DFT results

r²SCAN+rVV10 run on a-SiOC (9 at.% C, H-free, Si42C10O64 supercell), one H2O molecule, transition state for passage through the bottleneck of one cell (ring of 14 Si, 2 C and 12 O), centred 2.95 Å from the nearest atom of the undeformed glass, tightest contact H to O at 2.17 Å (remark: the glass is a bond-switching model; for the intact gas, which may also react with the glass) finished: guest harm. vib. freq. (highest, glass fixed) = 3870 cm⁻¹, 2nd largest harmonic wavenumber of the guest species with the host immobilized = 3770 cm⁻¹, rigid-host harmonic frequency ω of guest mode 3 (in descending order of frequency) = 1600 cm⁻¹, 4th highest harmonic frequency from the guest-only partial Hessian = 360 cm⁻¹, 5th highest harmonic frequency from the guest-only partial Hessian = 260 cm⁻¹, 6th highest harmonic frequency from the guest-only partial Hessian = 200 cm⁻¹
PBE0-D3(BJ) run on gaseous PH2(nPr) finished: magnitude of the dipole moment = 1.40 D, HOMO level = -7.09 eV, calculated HOMO-LUMO energy gap = 6.84 eV, zero point energy = 293.5 kJ/mol, S°(298 K) = 320 J/(mol K), harmonic vibrational frequency of the most intense IR band = 2386 cm⁻¹
ωB97M(2)//PBE0-D3(BJ) run on gas-phase reaction BiCl3 + HF → BiFCl2 + HCl (remark: not checked against measurements) finished: enthalpy of reaction at 298 K = 26.3 kJ/mol
transition-state theory on rev-vdW-DF2//r²SCAN+rVV10 run on TiN (100), bare, reaction BuNH2 → C4H10N* + H* (by N-H scission, with the H going to the surface's N; BuNH2 = butylamine), lateral cell area 1.16 nm², under 10 Pa of gas (remark: this method missed its lab check on sticking probabilities) finished: log10(k/s⁻¹) from the adsorbed state at 250 °C = 4.1
scalar-relativistic Hartree-Fock run on an isolated pair of neutral Ni and Te atoms, lowest electronic state found, relative to the separate atoms (remark: not checked against measurements) finished: V(r = 1.3 Å) = 43.69 eV, V(r = 1.4 Å) = 29.03 eV, V(r = 1.5 Å) = 19.05 eV, V(r = 1.6 Å) = 12.49 eV, V(r = 1.8 Å) = 5.317 eV, V(r = 2 Å) = 1.879 eV
r²SCAN-D4//ωB97X-D3(BJ) run on the gas-phase dissociation Mo(C2H4)(CO)4 → Mo(C2H4)(CO)3 + CO (remark: not checked against measurements) finished: D_0 = 1.72 eV
transition-state theory on optB88-vdW//r²SCAN+rVV10 run on H-terminated Ge(100)-(2×1), one H per surface dimer atom, reaction Ge-H* + GeH4 → Ge-GeH3* + H2, lateral cell area 1.28 nm², under 10 Pa of gas (remark: not checked against measurements; other bonds change too) finished: decadic logarithm of the rate constant for release of the gaseous product from the surface in s⁻¹ at 250 °C = 12.1
ωB97M-V//PBE0-D3(BJ) in PySCF run on gas-phase reaction Sb(iBu)Cl2 → SbCl2 + iBu finished: bond dissociation enthalpy at 298 K = 238.3 kJ/mol
DFT (r2SCAN) run on polar orthorhombic ZrO2 with Ce substituting for 6.25% of the cations, ε = -1% (biaxial), (001) film, Zr30Ce2O64 SQS supercell, uniform P reversal, spacer and polar layers trading places (remark: not checked against measurements) finished: energy barrier for polarization reversal = 33.2 meV per formula unit, reaction energy of polarization switching, E_final − E_initial, without dopant rearrangement = 0.0 meV per formula unit, spontaneous polarization P_s (half the switched charge along c) = 52.3 μC/cm²
LDA on r²SCAN+rVV10 geometries run on free-standing (-111) slab of monoclinic (P21/c) HfO2 with 6 cation layers, bare, doped with 2 N for O and 1 O vacancy per 44 Å² cell, dopants in the second cation layer (remark: the same calculation in r2SCAN+rVV10 missed its lab check) finished: ΔE_seg referenced to the centre of the slab (negative favours segregation) = -0.159 eV per N
r²SCAN+rVV10 run on hydroxylated m-ZrO2(-111) slab with 4.5 bridge-bonded OH per nm² of surface, surface Zr atom (bonded to 8 O; 1.9 Å below the adsorbate-free surface's top heavy atom) beside intact adsorbed HCOOH, at a coverage of 0.75/nm² (remark: at best metastable, as a reacted form is lower; a bond of the surface opens) finished: d_min(Zr–O) = 2.08 angstrom, distance from Zr to its farthest bonded O neighbor = 2.36 angstrom
ωB97X-D3(BJ) run on reactant complex of the gas-phase reaction Hf(N(CH3)2)4 + SiH(NH2)3 → HfH(N(CH3)2)3 + Si(NH2)3(N(CH3)2), singlet; second reactant: a molecular model of a hydride on nitride; surface modeled: silicon nitride finished: entropy change from the isolated reactants at 298 K and 1 bar = -250.3 J/(mol K), Hf···N separation in the shorter of the additional bonds joining the reactants = 2.32 angstrom, Hf-N Mayer bond index for the shorter of the additional bonds between the reactant fragments = 0.48, d(Hf–N) of the longer extra bond linking the two reactants = 2.45 angstrom, Mayer bond order of the longer additional Hf-N bond between the two reactants = 0.37, Hirshfeld group charge Q of the atoms originating from the first reactant = -0.01 e
DFT (r2SCAN) run on hexagonal niobium nitride (P-6m2), neutral nitrogen vacancy (V_N), referenced to elemental N (remark: not checked against measurements) finished: defect formation energy = 4.6 eV
DD-r²SCAN run on α-aluminum oxide (R-3c), palladium incorporated on the aluminum sublattice (Pd_Al), minimum-energy configuration at every charge state (remark: the supercell may bias an open shell's anisotropy; not checked against measurements) finished: rate of change of formation energy with (001) in-plane biaxial tensile strain at charge 0 = -199 meV/%, strain derivative of the defect formation energy for uniaxial stress along [100] (tensile strain positive), charge state 0, minimum over defect orientations = -101 meV/%, strain derivative of the defect formation energy for uniaxial stress along [100] (tensile strain positive), charge state 0, maximum over defect orientations = -42 meV/%
HISS run on regular O atom near the interface between a-Al2O3 and the bixbyite-structure In2O3(001) beneath it, 1.9 Å into the amorphous Al2O3 from interface 1, total charge +1, reaction: O-H → H on another O, sought towards the channel's middle (remark: one path at one site in one model; the products have a lower arrangement; not checked against measurements) finished: barrier height for the reverse reaction = 0.54 eV
PBE0-D3(BJ)//ωB97X-D3(BJ) run on dissociation of RuOI into RuO and I in the gas phase (remark: not checked against measurements; a ground state's spin is unsure) finished: D_0 = 2.55 eV
r²SCAN+rVV10 run on Si30C10O55H30 supercell representing OSG (SiCOH) with 1 terminal methyl per 3 Si, one Xe atom, at the migration bottleneck of one glass model, centred 0.87 Å from the nearest atom before gas insertion, tightest contact 2.77 Å from guest Xe to host H (remark: the glass is a bond-switching model) finished: jump length across the barrier = 6.3 angstrom, net displacement of the most displaced host atom in the barrier-crossing event = 2.0 angstrom, energy barrier for that single jump from its higher-energy side at coarser settings = 0.57 eV, single-hop migration barrier from the deeper site (coarser settings) = 1.10 eV
hybrid DFT (HSE06) run on wurtzite aluminum nitride, carbon incorporated on the nitrogen sublattice complexed with oxygen incorporated on the nitrogen sublattice (C_N–O_N), minimum-energy configuration at every charge state (remark: the pair may not be bound; not checked against measurements) finished: charge-state transition level (2+/+) referenced to the VBM = 0.21 eV, pressure coefficient of the (+2/+1) charge transition level with respect to the valence band edge = -8 meV/GPa, linear pressure coefficient of E_CBM − ε(+2/+1) = 52 meV/GPa
r²SCAN+rVV10 run on Co_4 cluster on α-cristobalite SiO2(101) with 4.9 Si-CH3 groups per nm², most favorable adsorption geometry found, cluster unreacted with the surface (remark: this method missed its lab check; an atom lies within the surface; rests on an intact structure that is metastable against reacting with the surface) finished: detachment energy of one atom to an isolated adatom = 2.40 eV
ωB97M-V//ωB97X-D3(BJ) run on electron-attachment-induced cleavage of vapor-phase MoHCl2 into neutral MoHCl and the atomic chlorine anion (remark: not checked against measurements) finished: thermochemical onset at 0 K = 0.35 eV
HSE06-D3(BJ)//r²SCAN+rVV10 with a CCSD(T) cluster correction run on 2×1-reconstructed Si(001), otherwise Br-terminated, reaction BH3(g) → BH2* + H* (dissociative adsorption) at the two atoms of one dimer (bare Si and bare Si), surface supercell of 2.36 nm² (remark: r2SCAN+rVV10 missed its lab check on barriers; a higher saddle may lie on the way; the saddle covers only a later part of the step) finished: forward barrier from the beginning of the reaction path = -0.02 eV, relative energy of the transition state (zero = separated reactants) = -2.04 eV, activation energy for the back reaction = 0.10 eV
r²SCAN + Boltzmann transport with a constant mean free path run on tetragonal PtSrGe3 (I4mm), at the r2SCAN equilibrium geometry (remark: this method missed its lab check; the bands' parts of the mean Hall coefficient nearly cancel, so unequal scattering could change even its sign) finished: apparent carrier density 1/(e·abs(⟨R_H⟩)) at 295 K = 3.59 ×10²² cm⁻³, Hall mobility per nm of mean free path at 295 K = 0.989 cm² V⁻¹ s⁻¹
ωB97M-V//ωB97X-D3(BJ) run on electron-attachment-induced fragmentation of vapor-phase CH2F2 into CHF2⁻ and neutral H (remark: not checked against measurements) finished: thermochemical onset at 0 K = 3.54 eV
ωB97M-V//ωB97X-D3(BJ) run on gaseous GaMe2(OH2), name: aquadimethylgallium finished: contribution of gallium 4p atomic orbitals to the molecular orbital holding the excess electron in the dissociated anion = 33 %, contribution of gallium 4s atomic orbitals to the molecular orbital holding the excess electron in the dissociated anion = 28 %, contribution of carbon 2p atomic orbitals to the molecular orbital holding the excess electron in the dissociated anion = 17 %, contribution of hydrogen 1s atomic orbitals to the molecular orbital holding the excess electron in the dissociated anion = 8 %, contribution of carbon 2s atomic orbitals to the molecular orbital holding the excess electron in the dissociated anion = 4 %, contribution from outside the free atoms' occupied shells to the added electron's orbital in the fragmented anion = 7 %
LC-ωPBE-D3(BJ)/SMD//B3LYP-D4 run on the aqueous cleavage of the Si-O bond of Si(NHSiH3)2(OH)-OSiH3 (a cluster model of silicon oxynitride) by water (helped by H3PO4), 3 further explicit waters, etchant at 1 mol/L, associative path (remark: this method missed its lab check) finished: activation free energy at 25 °C (largest rise from the reactants or any earlier minimum) = 65.8 kJ/mol, log10 of the per-bond transition state theory rate in s⁻¹ at 25 °C in 1 M etchant = 1.3
r²SCAN + Kubo-Greenwood on PBEsol geometries run on cubic cobalt monosilicide (P2_13), C randomly substituted for Si, mean over directions with stationary atoms, defect-to-lattice-site ratio 12.0:100, or 24% of the silicon positions (remark: not checked against measurements; unreliable and perhaps mostly an artifact, as the method gives even the perfect crystal a sizable resistivity; the host has few or slow carriers, so it may be off severalfold; many defects may have changed form on relaxing; not fully relaxed) finished: ρ_res = 441 μΩ cm, residual resistivity per unit defect concentration = 37 μΩ cm per % of sites
DFT (r2SCAN) run on V_O in a-In-Ga-O (In:Ga = 1:1), 180-atom supercell, sample 2 (remark: a learned potential made the glass; not checked against measurements) finished: ⟨E⟩ over all locally relaxed O sites minus E of the most stable configuration found, charge state +2 = 1.47 eV, std. dev. of the energy over all O sites, charge +2, locally relaxed structures = 0.75 eV
r²SCAN+rVV10//rev-vdW-DF2 run on reaction Ni(PF3)4(g) + Al(CH3)3(g) + 3/2 H2(g) → NiAl(s) + 4 PF3(g) + 3 CH4(g) (remark: this method missed its lab check, putting depositions too far uphill) finished: reaction energy (electronic) = -0.87 eV, reaction Gibbs energy at 200 °C with all gaseous species at partial pressures of 1 bar = -3.12 eV, reaction Gibbs energy at 300 °C with all gaseous species at partial pressures of 1 bar = -3.59 eV, reaction Gibbs energy at 400 °C with all gaseous species at partial pressures of 1 bar = -4.03 eV
DFT (r2SCAN) run on a-In-Ga-O (cation ratio In:Ga = 3:1), Ga atom (bonded to 4 O; 3.99 Å from the defect) at an O vacancy holding one H (charge +1; as H on metal; the missing O was bonded to 3 In and 1 Ga; nearest metals Ga at 1.7 Å, In at 2.2 Å, In at 2.5 Å, Ga at 3.3 Å and In at 3.4 Å) (remark: not checked against measurements; a learned potential made the glass; without the cell's charged background, about 0.2 eV higher per unit of positive charge; with the core hole its sign may differ) finished: Ga 1s binding energy shift in the initial-state approximation, relative to the Ga mean in the pristine film = 0.47 eV, ΔE_B(Ga 1s, initial state) with respect to the same site in the defect-free cell = 0.40 eV
r²SCAN+rVV10 on rescaled rev-vdW-DF2 geometries run on hexagonal MoSi2(10-11) surface (Si-terminated) containing one Ge-on-Mo point defect at a depth of 2.4 Å (remark: the same calculation in rev-vdW-DF2 missed its lab check on pure metals; metastable, as a structure with a displaced host atom lies over 1 eV lower) finished: formation energy of substitutional Ge on the Mo site (referenced to the elemental solids) = 4.06 eV, energy of the impurity at this site relative to the same kind of site 4.6 Å deep (negative means more stable here) = -1.00 eV
DFT (r2SCAN) run on amorphous multicomponent oxide with In, Ga and Zn cations in a mole ratio of 3:1:2, In atom (neighbours O at 2.07, 2.09, 2.11, 2.18 and 2.21 Å; nearest metal In at 3.17 Å; 2.94 Å from the defect) at interstitial H (charge +1; as a hydroxyl; nearest metals Zn at 2.2 Å, Ga at 2.5 Å, In at 2.6 Å, In at 2.9 Å and In at 2.9 Å) (remark: not checked against measurements; a learned potential made the glass; without the cell's charged background, about 0.2 eV higher per unit of positive charge; with the core hole its sign may differ) finished: In 1s binding energy shift in the initial-state approximation, relative to the In mean in the pristine film = 0.00 eV, ΔE_B(In 1s, initial state) with respect to the same site in the defect-free cell = 0.35 eV
r²SCAN-D4/SMD//B3LYP-D4 with 12 explicit outer waters run on the aqueous equilibrium [WO(O2)(OH)2(H2O)2] + H2O2 ⇌ [WO(O2)2(H2O)2] + 2 H2O, ligand, in any protonation state: peroxide (remark: not checked against measurements, and ωB97M-V/SMD's mean absolute error on binding constants is 1.8 log units) finished: log_10 K (25 °C) = 4.3